Simulation summary

crystal  symmetry  system  method  remark  result
fluorinated (-111) surface of monoclinic HfO2 with 18.3 F atoms per nm²  -  ligand transfer F* + AlH(CH3)2 → H* + AlF(CH3)2, which hands H to a top Hf atom (originally bonded to 5 F and 3 O), periodic surface cell, 1.31 nm² in area  ωB97M-V//r2SCAN+rVV10  not checked against measurements; other bonds change too; the starting site has a lower form; the surface is metastable, as it has a lower form  reaction energy (from the separated reactants to the separated products) 0.02 eV; reaction energy (from the separated reactants to the adsorbed products, before desorption) -2.44 eV; desorption energy of the gaseous product 2.46 eV
clean (111) surface of copper  -  surface Cu atom (bonded to H and 9 Cu; level with the adsorbate-free surface's top heavy atom; one of 3 alike) beside reacted GeH4 (split into GeH3 (on Cu) and H (on Cu)), surface concentration Γ = 1.14 nm⁻²  r2SCAN on r2SCAN+rVV10 geometries  other products may be lower  Bader charge of Cu (ground state) 0.08 e; Bader charge of Cu (with the core hole, counting its charge) 0.57 e
initially bare CoSi2(111), ending in a Si-Co-Si trilayer, after adsorbing 3.6 F per nm²  -  removal of one surface atom as CoF3(g), periodic surface cell, 1.10 nm² in area  rev-vdW-DF2//r2SCAN+rVV10  not checked against measurements; an upper bound  removal energy (at the easiest site found, with any ligands taken from the surface) 7.34 eV
5-layer stack of MoS2 in AbA CaC AbA BaB AbA stacking  -  anion positions in capital letters, lowest atomic plane first  LDA  not checked against measurements  spacing between the facing atomic planes of layers 1 and 2 (from the bottom) 2.896 Å; spacing between the facing atomic planes of layers 2 and 3 (from the bottom) 2.898 Å; spacing between the facing atomic planes of layers 3 and 4 (from the bottom) 2.928 Å; spacing between the facing atomic planes of layers 4 and 5 (from the bottom) 2.926 Å
polar Pca2₁ HfO2 containing Lu on 18.8% of cation sites together with compensating O-site vacancies on 4.69% of O sites  -  at zero stress, one Hf26Lu6O61 SQS realization, spatially uniform switching, roles of polar and spacer layers exchanged  HSE06 on r2SCAN+rVV10 geometries  the polar phase is strongly distorted; a more distorted form of the stress-free polar phase is lower  calculated band gap (at the transition state) 5.34 eV
gas-phase dissociative ionization e⁻ + TeMeCl → TeCl + CH3⁺ + 2 e⁻  -  -  B2GP-PLYP-D3(BJ)//ωB97X-D3(BJ)  not checked against measurements  thermochemical threshold energy at 0 K 11.94 eV
beta-Si3N4  P63/m  interstitial O, charge -1, spin 1/2, about Cs symmetry, nucleus: N with 3 Si at 1.73 to 1.74 Å, 2.94 Å from the atom with the most spin, mean of 2 alike  r2SCAN on HSE06 geometries  this charge is never the stable one  quadrupole coupling eQVzz/h of ¹⁴N -2.49 MHz; net spin on the atom (in its Voronoi cell) 0.000 electrons
wurtzite AlN with Mg on 8.33% of the cation sites and Si on 8.33% of the cation sites  -  (0001) film at -1% biaxial strain, one quasi-random Al40Mg4Si4N48 cell  LDA  not checked against measurements  static permittivity perpendicular to c (at fixed strain) 8.10; static permittivity along c (at fixed strain) 9.53
AlN (wurtzite), Zn content 25% and Sn content 25% of cation sites  -  fully relaxed, single Al24Zn12Sn12N48 SQS, single domain  LDA  not checked against measurements  piezoelectric constant e33 1.41 C/m²; piezoelectric constant e31 -0.62 C/m²; piezoelectric constant e15 -0.43 C/m²; piezoelectric constant e31,f of a clamped film -1.08 C/m²
polar Pca2₁ HfO2 containing Mn on 3.12% of cation sites together with compensating O-site vacancies on 1.56% of O sites  -  stress-free, single Hf31MnO63 special quasirandom structure, collective polarization reversal through the nonpolar tetragonal intermediate  r2SCAN  not checked against measurements  switching barrier 71.8 meV per formula unit; energy of the reversed state relative to the start, with the dopants left in place 10.8 meV per formula unit; spontaneous polarization (half the charge switched along c) 48.5 μC/cm²
non-crystalline InGaZnO4  -  O atom (bonded to 1 In and 3 Zn; 3.25 Å from the defect) at an O vacancy (charge +2; the missing O was bonded to 1 In and 3 Zn; nearest metals Zn at 2.0 Å, In at 2.2 Å, Zn at 2.4 Å, Zn at 2.7 Å and Zn at 3.3 Å)  r2SCAN  such values missed their lab check; a learned potential made the glass; includes a lasting rearrangement of the glass; the sign means little, as η is near 1  quadrupole coupling C_Q of ¹⁷O -2.26 MHz; field-gradient asymmetry η 0.93
polar Pca2₁ Hf0.5Zr0.5O2 containing Dy on 12.5% of cation sites together with compensating O-site vacancies on 3.12% of O sites  -  0 GPa, Hf14Zr14Dy4O62 quasirandom supercell, single configuration  HSE06  not checked against measurements  mean optical permittivity 4.42
bare monoclinic-phase ZrO2 (-111) substrate  -  N atom (in C2H6N; bonded to 2 C, and to Zr of the surface) of the adsorbed product of the step Hf(NMe2)4 → Hf(NMe2)3* + NMe2*, surface concentration Γ = 0.75 nm⁻²  HSE06 ΔSCF on r2SCAN+rVV10 geometries  not checked against measurements; the product may have lower forms  core-level N 1s binding-energy shift (relative to N bonded to 2 C and Hf in gaseous Hf(NMe2)4) -1.07 eV
Ti2CN  I4_1/amd, no. 141  vacancy-assisted Ag migration, atomically ordered alloy, impurity substituting for titanium and paired with a vacant titanium site  r2SCAN  this method missed its lab check  activation energy of diffusion at a fixed vacancy concentration 3.73 eV
4H-SiC  P6_3mc, no. 186  Na at the C position, 4H, C(h) site, q = +3, Na off-site in an interstitial-vacancy-like geometry, no phonon-carrier scattering, n_def = 1e20 cm⁻³, isotropic average  HSE06 (partly with r2SCAN force constants) + T-matrix and Boltzmann transport  the same calculation in r2SCAN missed its lab check on dopants that give free carriers; the defect's scattering is probably a little low; from a small supercell, whose images affect the defect strongly  lattice thermal conductivity at 300 K (free paths limited by boundaries to 20 nm) 23.0 W/(m K); lattice thermal conductivity at 300 K (free paths limited by boundaries to 100 nm) 45.1 W/(m K); lattice thermal conductivity at 300 K (free paths limited by boundaries to 1000 nm) 69.7 W/(m K)
O(2×2)/Ru(0001) surface with hcp-site O at 1/4 ML coverage  -  Zr atom (bonded to 3 N and 5 C, and to O of the surface) of intact adsorbed ZrCp(NMe2)3, surface concentration Γ = 0.99 nm⁻²  RPBE ΔSCF on r2SCAN+rVV10 geometries  its lab check passed, but had no case like this; its calibration, in a metal, may not carry over; less sure for a transition metal in a compound  core-level Zr 3d5/2 binding energy (from the Fermi level, calibrated to one measured line) 180.47 eV